Simulation summary

DFT (LDA) predicts that monoclinic AlNbO4 (space group C2/m) has a volume of 11 Å³/atom. DFT-PBEsol gives Y$_{2}$Hf$_{2}$Ru$_{3}$Ir (space group #107) a volume of 18 Å³/atom. r²SCAN+D3(BJ) gives In$_{4}$Al$_{2}$P$_{3}$Sb$_{3}$ (space group #156) (-0.8% uniaxial strain parallel to [11$\bar{2}$0]) a volume of 28 Å³/atom. DFT-PBEsol gives Hg4ZnSTe4 (space group Cm) a volume of 31 Å³/atom.